When antipolar orthorhombic (Pbca) ZrO2 with Ce on 6.25% of the cation sites (clamped to the polar phase's (111) plane at 0% biaxial strain, in its own lowest orientation, one quasi-random Zr30Ce2O64 cell) is calculated with r²SCAN+rVV10, the mean Bader charge of Ce is 2.41 e, the mean Bader charge of Zr is 2.69 e and the mean Bader charge of O is -1.34 e.
When P21/c Hf₀.₅Zr₀.₅O₂ with 6.25% of the cations replaced by Ce (in-plane cell vectors of the polar phase's (001) plane scaled by +2% biaxial strain, own orientation of lowest energy, one special quasi-random Hf₁₅Zr₁₅Ce₂O₆₄ cell) is calculated with r²SCAN+rVV10, the mean Bader charge of Ce is 2.41 e, the mean Bader charge of Hf is 2.72 e, the mean Bader charge of Zr is 2.68 e and the mean Bader charge of O is -1.34 e.
When P21/c HfO₂ with 6.25% of the cations replaced by Ce (in-plane cell vectors of the polar phase's (111) plane scaled by -2% biaxial strain, own orientation of lowest energy, one special quasi-random Hf₃₀Ce₂O₆₄ cell) is calculated with r²SCAN+rVV10 (remark: the monoclinic phase is strongly distorted), the mean Bader charge of Ce is 2.42 e, the mean Bader charge of Hf is 2.73 e and the mean Bader charge of O is -1.35 e.
When tetragonal P42/nmc HfO₂ with Ce substituting 12.5% of the cations (in-plane cell vectors of the polar phase's (111) plane scaled by +2% biaxial strain, own orientation of lowest energy, one special quasi-random Hf₂₈Ce₄O₆₄ cell) is calculated with r²SCAN+rVV10 (remark: the tetragonal cell is distorted, and is tetragonal only on average), the mean Bader charge of Ce is 2.42 e, the mean Bader charge of Hf is 2.73 e and the mean Bader charge of O is -1.35 e.